crystal  symmetry  case  theory  remark  result
palladium(II) selenide  Fm-3m  -  SCAN  doubtful: it includes the strain energy of another functional's geometry  formation energy -0.23 eV atom⁻¹
Ni7Gd2DyC2  P6_3/mmc  -  PBE+U  -  lattice constant a 5.141 Å; unit-cell parameter c 13.97 Å
HfSc2SrO6  Imm2  pressurized to 16 GPa  PBEsol  -  reciprocal of the direction-averaged inverse hole effective mass 1.088 m_e
La2Se2HI  Pmm2  +1% (100) biaxial strain  HSE06@PBE  -  calculated lowest direct band-gap energy E_dir 1.329 eV